First-principles data

Compound	Symmetry	Method	Mean atoms-in-molecules (AIM) basin volume for Ca [Å3]	Mean atoms-in-molecules (AIM) basin volume for Co [Å3]	Mean atoms-in-molecules (AIM) basin volume for Te [Å3]	Mean atoms-in-molecules (AIM) basin volume for O [Å3]
CaCoTeO6	Cc	r²SCAN+U	12.3	6.7	8.5	13.7